C$_{2}$H$_{4}$N$_{4}$ (P2$_{1}$/c)
functional: evGW0@PBEsol
computed band gap: 7.66 eV

chalcopyrite-type CuPN$_{2}$
functional: GW (G0W0@HSE06)
computed band gap: 3.40 eV

Ge$_{4}$Si$_{5}$C$_{3}$ (Pm)
functional: r²SCAN
computed band gap: 0.00 eV

LaYScAlO$_{6}$ (R3), (0001) plane strained biaxially by -0.8%
functional: HSE06
computed band gap: 6.45 eV

ordered Al$_{0.5}$In$_{0.5}$Se (R3m)
functional: r²SCAN
computed band gap: 0.00 eV

ordered Hf$_{2}$NiAs$_{0.75}$P$_{0.25}$ (Cm), (001) plane strained biaxially by +1.5%
functional: MGGAC
computed band gap: 0.00 eV

BeCd$_{3}$TeS$_{3}$ (Amm2), lattice fixed to that of BeHg$_{3}$TeS$_{3}$
functional: HSE06
computed band gap: 1.99 eV

monoclinic BaBiO$_{3}$ (C2/m), at 12 gigapascals
functional: HSE06
computed band gap: 1.01 eV

RbGeO (I4/mmm), at 3 gigapascals
functional: LDA
computed band gap: 0.00 eV

Y$_{4}$SeS$_{2}$ (R-3m)
functional: LDA
computed band gap: 0.00 eV

alpha-AgGaO$_{2}$ (R-3m)
functional: HSE06
computed band gap: 2.04 eV
experiment: band gap 2.38 eV (α, delafossite)

ordered PbS$_{0.5}$Te$_{0.5}$ (P4/mmm)
functional: HSEsol
computed band gap: 0.41 eV

Ba2Ir2Al7Cd (P2/m)
functional: HSE06
computed band gap: 0.00 eV

NiAs-type NbS (P6$_{3}$/mmc), uniaxially strained by +3% along [1-100]
functional: HSE06
computed band gap: 0.00 eV

ScCr$_{2}$Ge$_{2}$ (I4/mmm), (001) plane strained biaxially by -0.5%
functional: PBEsol
computed band gap: 0.00 eV

RbSc$_{5}$Te$_{4}$Se$_{4}$ (Cm)
functional: HSE06
computed band gap: 1.32 eV